Simulation summary

- Bi₂BaO₆ (C2/c): r2SCAN0 calculated VBM–CBM gap 3.39 eV; vs observed: Bi2BaO6 (PbSb2O6 type, P-31m): band gap 1.93 eV
- Fe5Ir (Cmmm), at 7.5 GPa: PBEsol+DMFT calculated VBM–CBM gap 0.00 eV
- Al₂Ga₅InAs₈ (C2), 4.5 GPa: DSH calculated VBM–CBM gap 1.97 eV
- SrPdS2O (Cmcm): r2SCAN+rVV10 calculated VBM–CBM gap 0.00 eV
- Mg₂EuGe₂ (I4/mmm): HSEsol calculated VBM–CBM gap 0.00 eV
- C12H12S4 (P21/c), at 6 GPa: DD-RSH-CAM calculated VBM–CBM gap 2.38 eV
- NbZrSe₂Te₂ (P3̄m1), in the unit cell of ZrTiSe₂Te₂: OFR2 calculated VBM–CBM gap 0.00 eV
- MgCaSr₂Cl₈ (Pmmm): HSE calculated VBM–CBM gap 5.91 eV